Calculated properties

Compound	Space group	Case	Theory	Remark	Result
C on P's site in free-standing monolayer phosphorene	-	-	rev-vdW-DF2	depends on the cell's size; such values missed their lab check	ε(0/1+) − E_v -0.21 eV; E_c − ε(0/1+) 1.00 eV; (+1/0) charge transition level relative to the vacuum level -5.37 eV
amorphous In-Ga-Zn oxide (In:Ga:Zn = 1:2:1)	-	O atom (neighbours Zn at 2.10 Å (which has 4 O), In at 2.13 Å (6 O), In at 2.17 Å (4 O), In at 2.18 Å (6 O); 3.39 Å from the defect) at an O vacancy (charge +1; the missing O was bonded to 1 In and 2 Zn; nearest metals Zn at 1.8 Å, In at 1.8 Å, Zn at 1.9 Å, Ga at 3.5 Å and Ga at 3.7 Å)	r2SCAN meta-GGA	a learned potential made the glass; this form is never the stable one in HSE06	local s spin magnetization inside the PAW sphere 0.007 electrons; p spin population ρ_p inside the atom's PAW sphere 0.055 electrons
zinc blende AlN with Gd on 8.33% of the cation sites	-	stress-free, one quasi-random Al44Gd4N48 cell	r2SCAN+rVV10	not checked against measurements	lattice constant a 4.443 Å
Si(100)-(2×1):H,OH (one of each per dimer, OH at the same end of every dimer in a row)	-	band of the Si-O stretch of OH bonded to Si (2 modes per cell) at the reacting site before the step O-H* + Hf(NEtMe)4 → O-Hf(NEtMe)3* + HNEtMe, supercell cross-section 1.2 nm²	r2SCAN+rVV10	-	mean internuclear distance r of the bonds taking part in the stretch 1.667 Å; Cartesian interatomic force constant along the bond 23.4 eV/Å²
bare RuAl (110) substrate	-	surface Al atom (bonded to 6 Ru and 3 Al, and to 2 C and Ru of the adsorbate; 0.1 Å below the adsorbate-free surface's top heavy atom) beside intact adsorbed tricarbonyl(2,3-dimethylbutadiene)ruthenium, surface coverage 1.00 nm⁻²	r2SCAN+rVV10	at best metastable, as a reacted form is lower	r(Al_surf–Ru_ads) 2.64 Å
F2 on an unsupported h-BN monolayer	-	coverage 0.74 × 10¹⁴ cm⁻², molecular state	RPBE-D3//r2SCAN+rVV10	not checked against measurements; at best metastable, as a reacted form is lower in r2SCAN+rVV10	energy of adsorption, negative when adsorption is favorable -0.26 eV
α-cristobalite SiO2(101) with 4.9 single silanols per nm²	-	C atom (bonded to 2 H, O and C; one of 5 alike) of intact adsorbed Nb(OEt)5, coverage 0.61 per nm²	r2SCAN on r2SCAN+rVV10 geometries	-	Bader charge on C in the ground state 0.59 e; QTAIM charge of C in the presence of the core hole, including the hole's charge -0.54 e; adsorbate's uptake of Bader electrons in response to core ionisation (overstates the charge transfer) 0.06; spread of initial-state C 1s binding-energy shifts over like sites (maximum minus minimum) 0.38 eV
amorphous InGaZnO4 cooled from the melt at 3 K/ps	-	O atom (bonded to 1 Ga and 2 Zn; 3.08 Å from the defect) at an O vacancy (charge 0; the missing O was bonded to 1 In, 1 Ga and 2 Zn; nearest metals Ga at 1.5 Å, Zn at 1.5 Å, In at 2.2 Å, Zn at 2.5 Å and Zn at 3.6 Å)	HSE06 on r2SCAN geometries	such values missed their lab check; a learned potential made the glass	C_Q (e²qQ/h) of ¹⁷O 4.25 MHz
monoclinic (P21/c) HfO2 with Fe on 12.5% of the cation sites and compensating vacancies on 3.12% of the O sites	-	stress-free, one quasi-random Hf28Fe4O62 cell	GGA-PBEsol	not checked against measurements	shortest lattice parameter of the pseudocubic cell 5.091 Å; second-longest pseudocubic lattice parameter 5.142 Å; longest pseudocubic lattice parameter 5.275 Å
electron-attachment-induced cleavage of vapor-phase OsF4 into neutral OsF3 and the atomic fluorine anion	-	-	CCSD(T)//ωB97X-D3(BJ)	not checked against measurements; a ground state's spin is unsure	thermodynamic threshold energy at 0 K 0.97 eV
neutral P atom interacting with a neutral Ba atom in vacuum	-	most stable electronic state found, plus sign indicates excess positive charge on the Ba side	scalar-relativistic r2SCAN	-	electric dipole moment at an internuclear distance of 1.2 Å 2.63 D; electric dipole moment at an internuclear distance of 1.3 Å 2.87 D; electric dipole moment at an internuclear distance of 1.4 Å 1.96 D; electric dipole moment at an internuclear distance of 1.5 Å 2.82 D; electric dipole moment at an internuclear distance of 1.6 Å 3.63 D; electric dipole moment at an internuclear distance of 1.8 Å 3.19 D
a-HfO2 (6.7 OH/nm²)	-	F atom (bonded to Xe, and to Hf of the surface) of intact adsorbed XeF2, surface coverage 0.84 nm⁻²	r2SCAN ΔSCF on r2SCAN+rVV10 geometries	not checked against measurements; one small patch, and a learned potential made the glass; at best metastable, as a reacted form is lower	initial-state contribution to the F 1s core-level shift relative to F bonded to Xe in gas-phase XeF2 0.74 eV
CdSe	#186	(11-20) PSF, fault vector 1/2[1-101]	r2SCAN meta-GGA	-	expansion normal to the fault plane 0.316 Å
S-site vacancy in a freestanding two-dimensional GaS monolayer	-	-	r2SCAN+rVV10	-	stable defect charge q (E_F = midgap) 0.00 e
cubic diamond (C)	-	Ag diffusing interstitially, path: the lowest for long-range travel, charge 0	HSE06 hybrid DFT	a change of spin could lower the barrier	migration energy barrier 6.09 eV
NH3-promoted aqueous-phase hydrolysis of the Si-O linkage in the Si(OH)3-OSiH3 cluster representing SiO2	-	1 M etchant, 3 more waters treated explicitly, associative channel	ωB97M-V/SMD//B3LYP-D4	this method missed its lab check	Gibbs energy of activation at 25 °C taken as the largest increase from the reactants or any preceding minimum 62.6 kJ mol⁻¹; log10(k_Eyring/s⁻¹) per bond at 25 °C with 1 mol/L etchant 1.8; log k_2 (Eyring, per bond, k_2 in M⁻¹ s⁻¹, 25 °C, infinite dilution) 1.8